Computed values

| formula | symmetry | theory | result |
|---|---|---|---|
| Mg3Ag2Ga | P4/mmm, No. 123 | r²SCAN | unscreened plasma energy of free electrons 7.80 eV; least unscreened plasma energy over polarisations 7.38 eV; lowest plasmon 10.15 eV; plasmonic quality −ε1/ε2 at 633 nm 1.7; sunlight absorbed by an opaque piece 17 %; daylight through a 10 nm film 21 % |
| SrAuGa3 | Cmcm | r²SCAN | unscreened plasma energy of free electrons 5.46 eV; least unscreened plasma energy over polarisations 5.05 eV; lowest plasmon 12.52 eV; plasmonic quality −ε1/ε2 at 633 nm 0.55; sunlight absorbed by an opaque piece 35 %; daylight through a 10 nm film 29 % |
| Sr3Pt7Ga2 | R-3m | r²SCAN | unscreened plasma energy of free electrons 3.31 eV; least unscreened plasma energy over polarisations 2.81 eV; lowest plasmon 12.02 eV; plasmonic quality −ε1/ε2 at 633 nm 0.23; sunlight absorbed by an opaque piece 38 %; daylight through a 10 nm film 24 % |
| PdAu2Zn | I4/mmm | r²SCAN | unscreened plasma energy of free electrons 7.01 eV; least unscreened plasma energy over polarisations 6.44 eV; plasmonic quality −ε1/ε2 at 633 nm 0.64; sunlight absorbed by an opaque piece 31 %; daylight through a 10 nm film 31 %; width of hyperbolic range 0.00 eV |